DFT results

OH-terminated α-cristobalite SiO2(101) with 4.9 single Si-OH groups per nm², band of the rock of CH3 bonded to Si (mixed with the antisymmetric Si-C stretch of CH3 bonded to Si; the 3rd highest in wavenumber of 3 such; one mode per cell) at the reacting site after the step O-H* + SiMe3(OMe) → O-SiMe2(OMe)* + CH4, simulation cell of 1.6 nm² by r2SCAN+rVV10 (remark: not checked against measurements; the product may have lower forms; less sure, as it couples to atoms that were held) → integrated IR absorption intensity per cell, polarised along the surface normal 0.0 km/mol
Si(001)-2×1 with all other surface sites capped by H, band of the rock of SiH3 bonded to Ge (2 modes per cell) at the reacting site after the step SiH3CH3(g) → SiH3* + CH3* (at neighbouring atoms of two dimers in one row (bare Ge and bare Ge)), simulation cell of 2.4 nm² by DFT (PBEsol) (remark: not checked against measurements; the product may have lower forms) → integrated IR absorption intensity per cell, polarised along the surface normal 0.7 km/mol
NH2/NH-terminated β-Si3N4(0001) (6.0 NH2 nm⁻², 6.0 NH nm⁻²), band of the bend of NH bonded to two Si (mixed with the rock of BH2 bonded to B and N; the 3rd highest in wavenumber of 3 such; one mode per cell) at the reacting site after the step N-H* + B2H6 → N-B2H5* + H2, simulation cell of 1.5 nm² by DFT (PBEsol) (remark: not checked against measurements; the product may have lower forms; rough, from few k-points) → IR intensity per cell summed over both in-plane directions 59 km/mol